First-principles data

crystal  space group  case  theory  remark  result  experiment
intermetallic YPd5Al2  I4/mmm  -  PET-OMat-S (machine-learned potential)  -  volume per atom 16.1 Å³/atom  -
Rb2PbHfSe4 (rubidium lead hafnium selenide)  P2/m  -  DFT (PBEsol)  -  lowest Γ-point phonon frequency excluding acoustic modes (imaginary reported as negative) 40.48 cm-1  -
ZrMoN2  P4/mmm  -  MACE-MPA-0 (machine-learned potential)  -  lowest Γ-point phonon frequency excluding acoustic modes (imaginary reported as negative) -114.5 cm-1  -
intermetallic CoTi3Cu4  P4mm  +1.8% [110]/[001] shear strain  r2SCAN meta-GGA  -  reflectance at 589 nm 61.21 %; refractive index at 589 nm 2.671; extinction coefficient at 589 nm 3.750; refractive index at 193 nm 1.027; extinction coefficient at 193 nm 1.930  -
C5H12N2S  P21/c  1 GPa  rVV10  without LO-TO splitting  highest-frequency Γ mode without LO–TO splitting 3235 cm-1  -
Y2W  I4/mmm  at 4 GPa  AM05  doubtful: it relaxed to a cell whose proportions differ from the given one's by over 8%  volume per atom 23.5 Å³/atom  -
SrMgSCl2  P2/m  -  HSE06 hybrid DFT  -  conduction-band effective mass 0.36 m_0  -
Sn2ZrSeTe5  P3m1  -  DFT-LDA  -  electronic DOS in a window of about ±0.2 eV centered on the Fermi energy 0.344 states/eV per atom  -
FePtB2 (iron platinum boride)  Amm2  in the FeCoB2 lattice  DFT (PBEsol)  -  theoretical band-gap energy 0.00 eV  -
intermetallic FeIr4In3  P4/mmm  +2.4% equibiaxial strain in (001), other strain components zero  PBEsol+DMFT  -  largest persistent d-electron local moment in the paramagnet 2.936 Bohr magnetons; highest instantaneous on-site magnetic moment of the d electrons 3.071 Bohr magnetons  -
S (sulphur)  C2/m  8 GPa  r²SCAN+D3(BJ)  -  theoretical band-gap energy 0.00 eV  S (Fddd) at ambient pressure: band gap = 2.5 eV
Ge3S4Te2  P3m1  +1% equibiaxial strain in (0001)  rev-vdW-DF2  -  volume per atom 22.6 Å³/atom  -